Computed values

| crystal | system | method | remark | result |
|---|---|---|---|---|
| amorphous oxide with a metal composition of In:Ga:Zn = 5:1:6 | In atom (bonded to 6 O; 2.59 Å from the defect) at an O vacancy holding two H (charge +2; as one H on metal and a hydroxyl; the missing O was bonded to 1 In, 1 Ga and 1 Zn; nearest metals Zn at 1.7 Å, Ga at 2.0 Å, In at 2.8 Å, Zn at 3.3 Å and Zn at 3.3 Å) | HSE06 on r2SCAN geometries | such values missed their lab check, which had only other elements; a learned potential made the glass | C_Q(¹¹⁵In) -96 MHz |
| aluminum nitride | point defect C_Al, charge 0, spin 1/2, about Cs symmetry, nucleus: Al with 4 N at 1.85 to 1.99 Å, 3.06 Å from the atom with the most spin, mean of 2 alike | r2SCAN on HSE06 geometries | - | ²⁷Al quadrupolar coupling constant 6.83 MHz; N↑ − N↓ in the atom's Voronoi cell 0.012 electrons |
| low-density a-InGaZnO₄ (ρ = 4.75 g/cm³) | In atom (bonded to 5 O; 3.58 Å from the defect) at an O vacancy holding two H (charge +2; as one H on metal and a hydroxyl; the missing O was bonded to 2 In and 1 Ga; nearest metals Ga at 1.7 Å, In at 2.0 Å, In at 2.3 Å, In at 3.6 Å and Zn at 4.6 Å) | LAK on r2SCAN geometries | such values missed their lab check, which had only other elements; a learned potential made the glass | C_Q(¹¹⁵In) 281 MHz |
| Mo(110) with adsorbed MoOCl₂ | - | detailed balance with unit sticking on optB88-vdW//rev-vdW-DF2 | the same calculation in rev-vdW-DF2 missed its lab check on binding energies; some starts fell apart, so it may be short-lived | log10(kd/s⁻¹) for desorption at 200 °C -34.2; log10(kd/s⁻¹) for desorption at 300 °C -25.0; log10(kd/s⁻¹) for desorption at 400 °C -18.6 |
| hydrogen interstitial defect in a-In-Zn-O, In/Zn = 2/1 | - | HISS + transition-state theory with r2SCAN prefactors | a learned potential made the glass; the activation energy is too high, to judge by measurements | SD over samples of the activation energy for defect diffusion (charge +1, 100–400 °C) 0.23 eV |
| gaseous SiF2(NH2)2 | name: diaminodifluorosilane | ωB97M-V without VV10//ωB97X-D3(BJ) | - | μ 2.46 D |
| EtSH adsorbed on amorphous Si3N4 with 4.3 NH2 and 4.3 NH per nm² | non-dissociative adsorption, θ = 0.86 nm⁻² | r2SCAN+rVV10 | one small patch, and a learned potential made the glass; the surface is metastable, as it has a lower form | deformation energy of the substrate 0.03 eV; deformation energy of the adsorbate 0.02 eV; ΔE_int of the deformed adsorbate and slab -0.72 eV; nonlocal correlation contribution to the adsorption energy (dispersion) -0.29 eV |
| non-crystalline In-Zn oxide of metal composition In:Zn = 1:3 | O atom (bonded to 4 Zn; 3.45 Å from the defect) at an O vacancy (charge 0; the missing O was bonded to 4 Zn; nearest metals Zn at 1.5 Å, Zn at 1.9 Å, Zn at 2.2 Å, Zn at 2.3 Å and Zn at 3.3 Å) | DFT-r2SCAN | such values missed their lab check; a learned potential made the glass; includes a lasting rearrangement of the glass | ¹⁷O quadrupole coupling C_Q (eQV_zz/h) 2.03 MHz; ηQ 0.88 |
| silver subfluoride (Ag₂F) | relaxed using the r2SCAN functional | PBEsol + Boltzmann transport with a constant relaxation time | the same calculation in r2SCAN missed its lab check on Hall coefficients for a constant mean free path; so anisotropic that a polycrystal's value can lie far from the mean | low-field Hall coefficient R0 for H ∥ a at T = 295 K -6.01 ×10⁻¹⁰ m³/C; low-field ordinary Hall coefficient RH at 295 K for B ∥ c -2.92 ×10⁻¹⁰ m³/C; ordinary RH at 295 K (low-field limit, directional average, negative if electron-like) -4.98 ×10⁻¹⁰ m³/C |
| atomic H adsorbed on Co(0001), with a full layer of H in fcc hollows | adsorbate loading of 1.19 per nm² | r2SCAN+rVV10 | - | deformation energy of the substrate 0.68 eV; ΔE_int of the deformed adsorbate and slab -2.64 eV; nonlocal correlation contribution to the adsorption energy (dispersion) -0.05 eV; adsorption-induced change in zero-point energy 0.19 eV; maximum adsorbate vibrational wavenumber (harmonic approximation) 1206 cm^-1 |
| freestanding (001)-oriented ZrO₂ thin film 6 cation layers thick, cut from the ferroelectric orthorhombic Pca2_1 phase | polar c axis, -1.5% in-plane biaxial strain, 1 OH⁻ on the P+ face and 1 H⁺ on the P− face per 26 Å² | HSE06 on r2SCAN+rVV10 geometries | not checked against measurements; sensitive to the arrangement of H | vacuum level offset ΔE_vac (positive polar face minus negative polar face) -0.42 eV |
| gas-phase oxygen transfer Ru(PhEt) + N2O → RuO(PhEt) + N2 | PhEt: ethylbenzene | ωB97M-V//ωB97X-D3(BJ) (ωB97X-V for some structures) | this method missed its lab check on activation energies; a lower saddle may exist | enthalpy of the transition state at 298 K relative to the separated reactants for step 1 of 2 on the triplet pathway -14.0 kJ/mol |